{"formula": "HgBeTe2", "sg": "#26", "xc": "r2SCAN+rVV10 and r2SCAN", "remark": "signs depend on the cell's orientation", "piezoelectric modulus e15 [C/m2]": -0.06, "piezoelectric modulus e24 [C/m2]": -0.09, "piezoelectric modulus e31 [C/m2]": -0.07, "piezoelectric modulus e32 [C/m2]": -0.08, "piezoelectric modulus e33 [C/m2]": -0.01}
{"formula": "Sr2ZnSbAs", "sg": "#36", "xc": "r2SCAN+rVV10 and r2SCAN", "remark": "signs depend on the cell's orientation", "piezoelectric modulus e15 [C/m2]": -0.04, "piezoelectric modulus e24 [C/m2]": -0.47, "piezoelectric modulus e31 [C/m2]": 0.00, "piezoelectric modulus e32 [C/m2]": -0.63, "piezoelectric modulus e33 [C/m2]": 0.55}
{"formula": "BaCu2SnSeS3", "sg": "#1", "xc": "r2SCAN+rVV10 and r2SCAN", "remark": "signs depend on the cell's orientation", "piezoelectric modulus e31 [C/m2]": 0.01, "piezoelectric modulus e32 [C/m2]": -0.02, "piezoelectric modulus e33 [C/m2]": 0.32, "piezoelectric modulus e34 [C/m2]": 0.02, "piezoelectric modulus e35 [C/m2]": -0.09, "piezoelectric modulus e36 [C/m2]": 0.10}
{"formula": "MgGeP2", "sg": "#122", "xc": "r2SCAN meta-GGA", "remark": "signs depend on the cell's orientation", "piezoelectric modulus e14 [C/m2]": 0.11, "piezoelectric modulus e36 [C/m2]": 0.19}
{"formula": "Ag3CuIn4Te8", "sg": "P-4", "xc": "r2SCAN+rVV10 and r2SCAN", "remark": "signs depend on the cell's orientation", "piezoelectric modulus e14 [C/m2]": 0.08, "piezoelectric modulus e15 [C/m2]": -0.01, "piezoelectric modulus e31 [C/m2]": 0.00, "piezoelectric modulus e36 [C/m2]": 0.06}
{"formula": "CaVSi4O11", "sg": "Pna21", "xc": "r2SCAN+U and HSE06", "remark": "signs depend on the cell's orientation", "piezoelectric modulus e15 [C/m2]": 0.03, "piezoelectric modulus e24 [C/m2]": 0.05, "piezoelectric modulus e31 [C/m2]": 0.05, "piezoelectric modulus e32 [C/m2]": 0.02, "piezoelectric modulus e33 [C/m2]": 0.25}
{"formula": "CaMg2AsP", "sg": "#156", "xc": "r2SCAN meta-GGA", "remark": "signs depend on the cell's orientation", "piezoelectric modulus e15 [C/m2]": -0.04, "piezoelectric modulus e22 [C/m2]": 0.04, "piezoelectric modulus e31 [C/m2]": -0.01, "piezoelectric modulus e33 [C/m2]": -0.03}
{"formula": "MoSBr", "sg": "#216", "xc": "r2SCAN meta-GGA", "remark": "signs depend on the cell's orientation", "piezoelectric modulus e14 [C/m2]": -0.16}
{"formula": "CuMgInTe3", "sg": "#8", "xc": "r2SCAN+rVV10 and r2SCAN", "remark": "signs depend on the cell's orientation", "piezoelectric modulus e31 [C/m2]": 0.02, "piezoelectric modulus e32 [C/m2]": 0.03, "piezoelectric modulus e33 [C/m2]": -0.06, "piezoelectric modulus e35 [C/m2]": -0.04}
{"formula": "WO2(SeO3)", "sg": "#9", "xc": "r2SCAN meta-GGA", "remark": "signs depend on the cell's orientation", "piezoelectric modulus e11 [C/m2]": 1.38, "piezoelectric modulus e12 [C/m2]": 0.37, "piezoelectric modulus e13 [C/m2]": 1.50, "piezoelectric modulus e15 [C/m2]": 0.17, "piezoelectric modulus e24 [C/m2]": 0.11, "piezoelectric modulus e26 [C/m2]": 0.39}
{"formula": "Li3VO4·8H2O", "sg": "#1", "xc": "r2SCAN+rVV10 and r2SCAN", "remark": "signs depend on the cell's orientation", "piezoelectric modulus e21 [C/m2]": -0.09, "piezoelectric modulus e22 [C/m2]": -0.08, "piezoelectric modulus e23 [C/m2]": -0.07, "piezoelectric modulus e24 [C/m2]": 0.01, "piezoelectric modulus e25 [C/m2]": -0.02, "piezoelectric modulus e26 [C/m2]": 0.05}
{"formula": "Rb2O2H2SeCl4", "sg": "#36", "xc": "r2SCAN meta-GGA", "remark": "signs depend on the cell's orientation", "piezoelectric modulus e15 [C/m2]": 0.18, "piezoelectric modulus e24 [C/m2]": 0.06, "piezoelectric modulus e31 [C/m2]": 0.03, "piezoelectric modulus e32 [C/m2]": 0.01, "piezoelectric modulus e33 [C/m2]": 0.13}
{"formula": "TiS2", "sg": "P63mc", "xc": "r2SCAN+rVV10 and r2SCAN", "remark": "signs depend on the cell's orientation", "piezoelectric modulus e15 [C/m2]": -0.02, "piezoelectric modulus e31 [C/m2]": 0.05, "piezoelectric modulus e33 [C/m2]": 0.14}
{"formula": "Y2ScInS6", "sg": "#146", "xc": "r2SCAN meta-GGA", "remark": "signs depend on the cell's orientation", "piezoelectric modulus e11 [C/m2]": -0.08, "piezoelectric modulus e14 [C/m2]": 0.05, "piezoelectric modulus e15 [C/m2]": 0.21, "piezoelectric modulus e22 [C/m2]": 0.07, "piezoelectric modulus e31 [C/m2]": 0.34, "piezoelectric modulus e33 [C/m2]": 0.55}
{"formula": "SrBi3CuS6", "sg": "Pmc21", "xc": "r2SCAN meta-GGA", "remark": "signs depend on the cell's orientation", "piezoelectric modulus e15 [C/m2]": 1.19, "piezoelectric modulus e24 [C/m2]": 0.03, "piezoelectric modulus e31 [C/m2]": 0.21, "piezoelectric modulus e32 [C/m2]": -0.03, "piezoelectric modulus e33 [C/m2]": 0.13}
{"formula": "Al2CS", "sg": "I-42d", "xc": "r2SCAN meta-GGA", "remark": "signs depend on the cell's orientation", "piezoelectric modulus e14 [C/m2]": 0.04, "piezoelectric modulus e36 [C/m2]": 0.15}